orthorhombic ordered Sc₀.₂₅In₀.₅Al₀.₂₅N (Amm2) (15 GPa) was studied in DFT (LDA), where its calculated energy gap equals 1.7 eV.

KO8 (F222) was studied in DFT (LDA), where its DOS within ~0.2 eV of E_F equals 0.297 states/eV per atom.